DFT results

crystal & symmetry & system & theory & remark & result \\
\hline
tetragonal Y$_2$MgNi$_2$ & P4/mbm, no. 127 & - & RPBE & relaxed again to a volume 8% larger than its try's & adsorption energy of N by RPBE -1.11 eV \\
LiSr4BiTe3 & P4/nmm & - & r2SCAN+rVV10 & - & density 5.06 g/cm³; energy above competing phases 15 meV/atom; cohesive energy 3.83 eV/atom \\
rhombohedral ordered CdTe$_{0.8}$S$_{0.2}$ & R3m, no. 160 & (11-20) facet & r2SCAN+rVV10 & - & surface energy 0.35 J/m2 \\
trigonal Zn$_2$SI$_2$ & P-3m1, no. 164 & - & r2SCAN+rVV10 & - & volume 28.9 Å³/atom \\
monoclinic Ag$_9$Au$_2$Sb & C2/m, no. 12 & - & DFT-r2SCAN & - & formation energy 0.02 eV/atom \\
Cd7Te6S & R3m & (11-20) surface & DFT-r2SCAN & - & surface energy 0.25 J/m2 \\
rhombohedral RbPaAs$_2$ & R-3m, no. 166 & - & DFT-HSE06 & - & calculated least direct gap 2.01 eV; calculated band gap with spin-orbit coupling 1.83 eV \\
orthorhombic La$_2$Pd$_4$Zn$_3$ & Cmce, no. 64 & - & DFT-r2SCAN & - & volume 18.9 Å³/atom \\
trigonal Ba$_5$W$_4$O$_{15}$ & P-3m1, no. 164 & - & r2SCAN+rVV10 & - & density 8.45 g/cm³; energy above competing phases 40 meV/atom; cohesive energy 6.50 eV/atom; states at Fermi level 0.12 per eV per atom \\
cubic Mg$_2$Pd$_6$Si & Fm-3m, no. 225 & - & DFT-r2SCAN & - & density 8.22 g/cm³; energy above competing phases 69 meV/atom; cohesive energy 4.21 eV/atom; states at Fermi level 0.16 per eV per atom \\
rhombohedral CaLaAsTe & R3m, no. 160 & - & r2SCAN+rVV10 & - & formation energy -1.83 eV/atom \\
CuPd7S8 & P-4 & - & DFT-r2SCAN & - & bulk modulus 118 GPa \\
monoclinic Cd$_4$(OH)S$_3$Br & P2$_1$/m, no. 11 & (001) facet & HSE06, as a correction to r2SCAN+rVV10 & - & ionisation energy by HSE06 at the most stable face 7.47 eV; electron affinity by HSE06 5.08 eV \\
monoclinic Sr$_6$Bi$_2$Te$_3$ & C2/m, no. 12 & - & r2SCAN+rVV10 & - & density 4.75 g/cm³; energy above competing phases 130 meV/atom; cohesive energy 3.71 eV/atom \\
tetragonal Ag$_2$BiO$_4$ & I4$_1$/a, no. 88 & - & DFT-HSE06 & - & density 8.75 g/cm³; energy above competing phases 182 meV/atom \\
RbZr2O2N & P63/mmc & - & DFT-r2SCAN & - & density 6.16 g/cm³; energy above competing phases 115 meV/atom; cohesive energy 6.17 eV/atom; states at Fermi level 0.25 per eV per atom \\